We ran GGA-PBE on rhombohedral HfO<sub>3</sub>Zn [R3c] (remark: doubtful: it includes the strain energy of another functional's geometry) and found that its formation energy is -2.56 eV/atom.
We ran SevenNet-0+D3(BJ) (machine-learned potential) on SnSiO4 [C2] and found that its formation energy is -2.09 eV/atom.
When BaNiWSnO6 [F-43m] is calculated with GGA-PBEsol, the formation energy is -1.90 eV/atom.
We ran PET-OMAD-S (machine-learned potential) on Sn2Si3CGe4 [R3m] and found that its formation energy is 0.38 eV/atom.
We ran DFT-LDA on trigonal Ga<sub>2</sub>Ge<sub>2</sub>O<sub>5</sub> [P-3m1] and found that its formation energy is -1.39 eV/atom.
We ran GGA-PBE on tetragonal Co<sub>2</sub>HfSc [P4/mmm] (P4/mmm ordering, 67% unlike pairs) and found that its formation energy is -0.41 eV/atom.
When orthorhombic lead zirconate titanate 50/50 (Pb<sub>2</sub>ZrTiO<sub>6</sub>) [Amm2] is calculated with r²SCAN (remark: doubtful: it includes the strain energy of another functional's geometry), the formation energy is -2.67 eV/atom.
When cubic K<sub>2</sub>O<sub>6</sub>SbTa [Fm-3m] is calculated with GGA-PBE, the formation energy is -2.11 eV/atom.
When cubic AsClLi<sub>6</sub>O<sub>5</sub> [F-43m] is calculated with SevenNet-l3i5 (machine-learned potential), the formation energy is -1.87 eV/atom.
We ran r²SCAN on monoclinic Co<sub>3</sub>GeNiSi [Pm] (remark: doubtful: it includes the strain energy of another functional's geometry) and found that its formation energy is -0.21 eV/atom.
When trigonal copper monoiodide (CuI) [P-3m1] is calculated with r²SCAN+D3(BJ), the formation energy is -0.35 eV/atom. As measured, CuI (F-43m) has a formation enthalpy of -67.8 kJ/mol (298.15 K).
We ran GGA-PBE on orthorhombic Ca<sub>2</sub>FeNbO<sub>6</sub> [Amm2] and found that its formation energy is -2.48 eV/atom.
When tetragonal Co<sub>2</sub>NbPt [P4/mmm] is calculated with SevenNet-0 (machine-learned potential), the formation energy is -0.33 eV/atom.
When orthorhombic GeHf<sub>2</sub>O<sub>8</sub>Si [Cmm2] is calculated with r²SCAN (remark: doubtful: it includes the strain energy of another functional's geometry), the formation energy is -3.01 eV/atom.
We ran GGA-PBE on monoclinic Ga<sub>5</sub>InN<sub>6</sub> [Cm] and found that its formation energy is -0.46 eV/atom.
We ran GGA-PBEsol on rhombohedral AgCoCuSn [R3m] and found that its formation energy is 0.16 eV/atom.
We ran WC on rhombohedral MgO<sub>2</sub>Zn [R-3m] and found that its formation energy is -2.08 eV/atom.
We ran LAK on rhombohedral Cu<sub>4</sub>P<sub>10</sub>Sn [R3m] (remark: doubtful: it includes the strain energy of another functional's geometry) and found that its formation energy is -0.19 eV/atom.
When monoclinic diniobium pentoxide (Nb<sub>2</sub>O<sub>5</sub>) [P2/m] is calculated with SevenNet-l3i5 (machine-learned potential), the formation energy is -2.51 eV/atom. Experiment gives it a formation enthalpy of -454 kcal/mol (high-temperature form, 298 K).
We ran optB86b-vdW on ReRu [Pm-3m] (remark: doubtful: it includes the strain energy of another functional's geometry) and found that its formation energy is 0.58 eV/atom.
When orthorhombic LiMn<sub>2</sub>NaO<sub>4</sub> [Pmm2] is calculated with GGA-PBE (remark: doubtful: it includes the strain energy of another functional's geometry), the formation energy is -1.84 eV/atom.
We ran GGA-PBEsol on trigonal BeMg<sub>3</sub>O<sub>4</sub> [P3m1] and found that its formation energy is -2.62 eV/atom.
We ran r²SCAN on monoclinic Ge<sub>3</sub>Ni<sub>3</sub>PtSi [Pm] (remark: doubtful: it includes the strain energy of another functional's geometry) and found that its formation energy is -0.35 eV/atom.
When Cu4ClI3 [Cm] is calculated with GGA-PBEsol, the formation energy is -0.29 eV/atom.